Within DFT (r2SCAN), orthorhombic Y5Ga2Si2 (space group Cmce, #64) is found to have a Re(ε) at 633 nm of 1.6 and an Im(ε) at 633 nm of 16. Within DFT (r2SCAN), tetragonal Pd12AlSb3 (space group P4/mmm, #123) is found to have a Re(ε) at 633 nm of -3.8 and an Im(ε) at 633 nm of 34. orthorhombic Hf3Rh2CuGaAl2 (space group Amm2, #38) was studied in DFT (r2SCAN), where its Re(ε) at 633 nm equals 1.5 and its Im(ε) at 633 nm equals 24. Within DFT (r2SCAN), hexagonal Nb4GeC2As (space group P-6m2, #187) is found to have a Re(ε) at 633 nm of -1.1 and an Im(ε) at 633 nm of 18. tetragonal Mg2Au6Zn (space group P42/mnm, #136) was studied in DFT (r2SCAN), where its Re(ε) at 633 nm equals -20 and its Im(ε) at 633 nm equals 11. hexagonal YAu2Zn3 (space group P6/mmm, #191) was studied in DFT (r2SCAN), where its Re(ε) at 633 nm equals -6.0 and its Im(ε) at 633 nm equals 7.9. Within DFT (r2SCAN), Zr6CuAl2 (space group P-62m) is found to have a Re(ε) at 633 nm of -2.2 and an Im(ε) at 633 nm of 25. hexagonal YCo4B (space group P6/mmm, #191) was studied in DFT (r2SCAN), where its Re(ε) at 633 nm equals -6.2 and its Im(ε) at 633 nm equals 23. triclinic In2Ga5Al (space group P-1, #2) was studied in DFT (r2SCAN), where its Re(ε) at 633 nm equals -37 and its Im(ε) at 633 nm equals 36. Within r2SCAN+rVV10, orthorhombic Sn4Sb3Se (space group Cmmm, #65) is found to have a Re(ε) at 633 nm of -19 and an Im(ε) at 633 nm of 30. Within DFT (r2SCAN), rhombohedral PdPt2Cu6 (space group R-3m, #166) is found to have a Re(ε) at 633 nm of -7.6 and an Im(ε) at 633 nm of 21. ScPt9In2 (space group P4/mmm) was studied in DFT (r2SCAN), where its Re(ε) at 633 nm equals 3.8 and its Im(ε) at 633 nm equals 41. Within DFT (r2SCAN), tetragonal LaAgGa3 (space group I-4m2, #119) is found to have a Re(ε) at 633 nm of 5.3 and an Im(ε) at 633 nm of 24. tetragonal Ba2RhCuN (space group P4/mmm, #123) was studied in r2SCAN+rVV10, where its Re(ε) at 633 nm equals 1.8 and its Im(ε) at 633 nm equals 13. tetragonal LaPtGa2Ge (space group I4mm, #107) was studied in DFT (r2SCAN), where its Re(ε) at 633 nm equals 2.9 and its Im(ε) at 633 nm equals 24. trigonal Ti8In2C3N3 (space group P-3m1, #164) was studied in DFT (r2SCAN), where its Re(ε) at 633 nm equals -0.12 and its Im(ε) at 633 nm equals 25.